DFT (LDA) gives CaMgSe2 [R-3m] a calculated smallest direct gap of 2.421 eV.